Within ωB97M-V//ωB97X-D3(BJ), gaseous BH3(PH3) (name: trihydrido(phosphine)boron) (remark: the ion is at best metastable) is found to have a P(3p) character of the attached electron's orbital after anion fragmentation of 68 %, a B(2p) character of the attached electron's orbital after anion fragmentation of 16 %, a H(1s) character of the attached electron's orbital after anion fragmentation of 12 % and a r.m.s. radius of the captured electron's orbital in the anion after dissociation of 2.1 angstrom.
Within harmonic transition-state theory on optB88-vdW//rev-vdW-DF2, the reaction Ni(iPr-amd)* → Ni(CH3CH(CH3)NC(CH2)NCH(CH3)CH3)* + H* on Ni/Si-terminated NiSi(111) (iPr-amd: N,N'-diisopropylacetamidinate) (remark: the same calculation in rev-vdW-DF2 missed its lab check on barriers) is found to have a log10 of the forward rate coefficient in s⁻¹ at 200 °C of -3.5, a log10 of the forward rate coefficient in s⁻¹ at 300 °C of -0.8, a log10 of the forward rate coefficient in s⁻¹ at 400 °C of 1.2 and a common logarithm of the rate constant of the back reaction in s⁻¹ per site, at 300 °C and unit coverages of -0.5.
The reaction C6H12BO3* + H* → C6H13BO3 at a full inhibitor layer of pinacolborane (bound by HBpin + H* → BC6H12O2* + H2; 2.8 per nm²) on amorphous SiO2 with 4.1 OH per nm² (1.45 nm² cell) was studied in HSE06-D3(BJ)//r²SCAN+rVV10 (remark: r2SCAN+rVV10 missed its lab check on layers' densities and losses; one patch of a glass that a learned potential made; the reference surface relaxed to a lower form; the slab has a lower form), where its energy barrier to reaction equals 1.80 eV, its ΔE_rxn (adsorbed products) equals 1.50 eV, its E_rxn, separated final state equals 2.19 eV and its E_des of the gaseous product equals 0.69 eV.
Within HSE06+rVV10 on r²SCAN+rVV10 geometries, one Mn atom on free-standing graphene with a divacancy (remark: not checked against measurements; leaving the opening costs more) is found to have a penetration barrier through the sheet from the landing site of 0.23 eV.
The complex formed by the F interstitial and Al replacing Ga (F_i–Al_Ga) in InGaZnO4 (P2/m) (Ga and Zn ordered in rows, charge +2, spin 3/2, about C1 symmetry, nucleus: In with 6 O at 2.13 to 2.27 Å, 3.31 Å from the atom with the most spin) was studied in DFT-HSE06, where its site spin magnetisation (Voronoi-cell integration) equals -0.002 electrons, its integrated s spin density inside the atomic PAW sphere equals -0.001 electrons and its Np↑ − Np↓ in the atom's PAW sphere equals -0.001 electrons.
the gas-phase ion-pair formation e⁻ + Sb(SiMe3) → Sb⁻ + SiMe3⁺ + e⁻ was studied in PBE0-D3(BJ)//ωB97X-D3(BJ) (remark: not checked against measurements), where its thermochemical onset at 0 K equals 7.52 eV.
Within transition-state theory on r²SCAN+rVV10, the reaction Hf(NMe2)4 → C8H23HfN4* + H* (by C-H scission; Hf(NMe2)4 = tetrakis(dimethylamido)hafnium) at a full inhibitor layer of 1,2,4-triazole (bound by triazole → C2H2N3* + ½ H2; 5.4 per nm²), less one molecule per cell, on bare Cu(111) surface (at a gas pressure of 10 Pa, in a 1.48 nm² simulation cell) (remark: not checked against measurements; assumes that the H is carried off; the inhibitors move aside, over an unknown barrier; with estimated vibrations) is found to have a log10 of the site-normalised net rate (s⁻¹) at 150 °C, parallel reactions not considered of 4.1, a log10 of the site-normalised net rate (s⁻¹) at 250 °C, parallel reactions not considered of 3.7 and a log10 of the site-normalised net rate (s⁻¹) at 350 °C, parallel reactions not considered of 2.5.
NMe3 adsorbed on Co(0001), with a full layer of H in fcc hollows (coverage 1.19 per nm², reacted: C3H10N (with H from the surface, unbound)) was studied in rev-vdW-DF2 (remark: not checked against measurements; other products may be lower), where its adsorption energy of the reacted state relative to the gas-phase molecule (negative if exothermic) equals -0.50 eV.